Calculated properties

Task: estimate the r2SCAN+U result for Ti(SO3)2 (P21/c).
Answer: Ti-projected mean phonon frequency 302 1/cm, S-projected mean phonon frequency 491 1/cm and O-projected mean phonon frequency 448 1/cm

Task: estimate the HSE06+SOC result for electron carriers in CuAlS2 (P-4m2).
Answer: maximum S²σ/τ at room temperature 7.8 ×10¹⁰ W/(m K² s), maximum S²σ/τ at 600 K 32 ×10¹⁰ W/(m K² s) and maximum S²σ/τ at 900 K 68 ×10¹⁰ W/(m K² s)